Computed values

At the HSE06-D3(BJ)//r²SCAN+rVV10 level, the etch step (*Ge)2(*SiH)Ge• + CF4(g) → (*Ge)2(*SiH)GeF + CF3(g) (the dangling bond taking F from CF4) on hydrogen-passivated Si0.5Ge0.5(100)-2×1 surface with a single H bonded to every dimer atom (periodic slab with a lateral area of 1.22 nm²) (remark: its k-points omit Γ, so the gap may be too wide; one random arrangement of the alloy) shows an E_LUMO of the reacted slab (E_vac = 0, any gas product removed) of -3.56 eV.
At the HSE06-D3(BJ)//r²SCAN+rVV10 level, the reaction O-H* + (O)2SiH2* → (O)3SiH* + H2 (later ligand exchange; following O-H* + SiH2Cl2 → O-SiH2Cl* + HCl and then O-H* + O-SiH2Cl* → (O)2SiH2* + HCl; the grafted Si is bonded to two O of the surface) on hydroxylated α-Al2O3(0001), with 15.3 bridging OH per nm² (periodic cell with a 1.37 nm² cross section) shows a post-reaction slab LUMO (vs. vacuum, any volatile product removed) of -0.70 eV.
According to HSE06-D3(BJ)//r²SCAN+rVV10, the etch step (*Si)(*SiH)2Si• + C2F6(g) → (*Si)(*SiH)2SiF + CF3(CF2)(g) (the dangling bond taking F from C2F6) on Si(110), with one H on each top Si atom (1.25 nm² cell) (remark: its k-points omit Γ, so the gap may be too wide) has an E_LUMO of the reacted slab (E_vac = 0, any gas product removed) of -3.18 eV.
At the r²SCAN+rVV10 level, the etch step (*Ge)(*GeH)2Ge• + CHF3(g) → (*Ge)(*GeH)2GeF + CHF2(g) (the dangling bond taking F from CHF3) on Ge(110), with one H on each top Ge atom (1.36 nm² cell) (remark: its k-points omit Γ, so the gap may be too wide) shows an E_LUMO of the reacted slab (E_vac = 0, any gas product removed) of -3.05 eV.